{"compound": "V6Mo2Mn", "space_group": "C2/m", "method": "r2SCAN", "nearest neighbours (V–V) [Å]": 2.52, "nearest neighbours (V–Mo) [Å]": 2.53, "nearest neighbours (V–Mn) [Å]": 2.54}
{"compound": "CrP2O7", "space_group": "P21/c", "method": "r²SCAN+U", "nearest neighbours (P–O) [Å]": 1.50, "nearest neighbours (Cr–O) [Å]": 1.84}
{"compound": "NiCoV4O12", "space_group": "P1", "method": "r²SCAN+U", "nearest neighbours (V–O) [Å]": 1.64, "nearest neighbours (Ni–O) [Å]": 2.02, "nearest neighbours (Co–O) [Å]": 2.03}
{"compound": "Ba2Rh4Si5", "space_group": "Cmcm", "method": "r2SCAN", "nearest neighbours (Rh–Si) [Å]": 2.33, "nearest neighbours (Ba–Si) [Å]": 3.31}